Computed values

The etch step *NbCl3 + *Cl → NbCl4(g) (the Nb is an adatom, and takes Cl from the terrace) on Cl-covered Nb(110) (3.3 Cl atoms per nm² on the terrace) (1.23 nm² surface cell) was studied in r2SCAN+rVV10 (remark: the saddle may be that of another motion), where its Bader charge of the reacting Nb atom at the transition state equals 0.56 e and its Bader charge of the reacting Cl atom at the transition state equals -0.72 e.